| crystal | symmetry | system | method | remark | maximum zone-center phonon frequency (no LO-TO splitting) [cm^-1] |
|---|---|---|---|---|---|
| PbGe2SeTe2 | P3m1 | - | LDA | without LO-TO splitting | 180 |
| ZrPt2S5Se | P3m1 | on the lattice of TiPt2S5Se | r2SCAN+D3(BJ) | without LO-TO splitting | 361 |
| VW2 | C2/m | - | HSE06 | without LO-TO splitting | 306 |
| BaTiV2O8 | P-3m1 | - | HSE06 | without LO-TO splitting | 1012 |
| Zn2HfO4 | C2/m | biaxially strained by +1% in the (010) plane, cell otherwise fixed | PBEsol | without LO-TO splitting | 703 |
| SrSb2Sc2O7 | R32 | - | r2SCAN+D3(BJ) | without LO-TO splitting | 820 |
| MoSi2-type Ti2Pd | - | - | PET-OMAD-S (machine-learned potential) | without LO-TO splitting | 310 |
| Cs2NaZnF6 | Fm-3m | - | PET-MAD-S 1.6 (machine-learned potential) | without LO-TO splitting | 408 |
| TiRuAl2 | F-43m | - | PET-MAD-S 1.6 (machine-learned potential) | without LO-TO splitting | 368 |
| RhCu2Al3 | Cmmm | - | PBEsol | without LO-TO splitting | 340 |
| NbPtAg4 | F-43m | with the lattice vectors of NbPtCu4 | r2SCAN | without LO-TO splitting | 548 |
| MoSi | P4/nmm | - | r2SCAN | without LO-TO splitting | 384 |
| Li2SiSSe2 | Cmc21 | - | r2SCAN | without LO-TO splitting | 480 |
| CaZn2As2 | P-3m1 | with the lattice vectors of CaCd2As2 | LDA | without LO-TO splitting | 185 |
| Ga3AlBP5 | Imm2 | - | GFN1-xTB (tight binding) | without LO-TO splitting | 576 |
| α-lead(II) oxide | P4/nmm | - | r2SCAN+rVV10 | without LO-TO splitting | 421 |